First-principles data

Cu2HgPbSSe3 (space group Cm) was studied in DFT (LDA), where its density of electronic states g(E) within roughly 0.2 eV on either side of the Fermi level equals 0.287 states/eV per atom.
Within HISS, Au2B (space group Pnnm) is found to have a density of electronic states g(E) within roughly 0.2 eV on either side of the Fermi level of 0.224 states/eV per atom.
intermetallic Cu3Zn2Al (space group Cmmm) was studied in DFT-HSE06, where its density of electronic states g(E) within roughly 0.2 eV on either side of the Fermi level equals 0.165 states/eV per atom.
the yttrium cobalt phosphide YCo2P2 (space group I4/mmm) (-2.4% biaxial strain in the (100) plane, other dimensions held) was studied in vdW-DF-cx, where its density of electronic states g(E) within roughly 0.2 eV on either side of the Fermi level equals 0.493 states/eV per atom, its spin polarization ratio near the Fermi energy equals -9.03 % and its largest on-site spin moment equals 0.586 Bohr magnetons.
Mg2Cu3Zn3 (space group Amm2) was studied in DFT-HSE06, where its density of electronic states g(E) within roughly 0.2 eV on either side of the Fermi level equals 0.209 states/eV per atom.
Within vdW-DF3-opt1, the barium zinc gallium silicide BaZnGaSi2 (space group I-4m2) is found to have a density of electronic states g(E) within roughly 0.2 eV on either side of the Fermi level of 0.215 states/eV per atom.
the magnesium tantalum oxide Mg4TaO5 (space group I4/m) was studied in LDA+SOC, where its density of electronic states g(E) within roughly 0.2 eV on either side of the Fermi level equals 0.483 states/eV per atom.
Within BLYP, the ruthenium germanide RuGe2 (space group C2/m) (+1% uniaxial strain along [100], other dimensions held) is found to have a density of electronic states g(E) within roughly 0.2 eV on either side of the Fermi level of 0.332 states/eV per atom, an E_strain of 1.046 meV/atom and a longitudinal stress in uniaxial tension (+) or compression (−) of 2.116 GPa.
Within DFT-PBEsol, intermetallic Cu3Al (space group R-3m) (remark: doubtful) is found to have a density of electronic states g(E) within roughly 0.2 eV on either side of the Fermi level of 0.290 states/eV per atom and an average Fermi velocity of 7.558 10⁵ m/s.
Within LAK, intermetallic Nb3WSn2 (space group Amm2) is found to have a density of electronic states g(E) within roughly 0.2 eV on either side of the Fermi level of 0.440 states/eV per atom.
In3GaP3Bi (space group Pmm2) was studied in DFT-PBEsol, where its density of electronic states g(E) within roughly 0.2 eV on either side of the Fermi level equals 0.066 states/eV per atom, its G_VRH equals 25.70 GPa, its aggregate Young's modulus Y (VRH) equals 67.17 GPa, its Hill-averaged Poisson ratio equals 0.307, its vL (polycrystal) equals 4.053 km s⁻¹ and its transverse acoustic velocity vT in polycrystalline form equals 2.139 km s⁻¹.
intermetallic AuZn5 (space group P-62m) (at 10 GPa) was studied in WC, where its density of electronic states g(E) within roughly 0.2 eV on either side of the Fermi level equals 0.142 states/eV per atom.